Simulation summary

DD-PBE0 on HSE06 geometries run on diamond cubic Si (space group Fd-3m), Ni on Si's site, charge -2, spin 1, about C3v symmetry, nucleus: Si with 1 Ni at 2.26 Å and 3 Si at 2.35 to 2.37 Å, 2.26 Å from the atom with the most spin, mean of 3 alike finished: local spin population from Voronoi analysis = 0.157 electrons
DD-PBE0 on HSE06 geometries run on 4H-SiC, complex formed by the H interstitial and a B-on-C substitution, 4H polytype, charge -1, spin 1/2, on the quasi-cubic site of C, about Cs symmetry, nucleus: Si with 1 H at 1.68 Å, 3 C at 1.87 to 1.90 Å and 1 B at 1.98 Å, 1.68 Å from the atom with the most spin (remark: this charge is never the stable one) finished: local spin population from Voronoi analysis = 0.049 electrons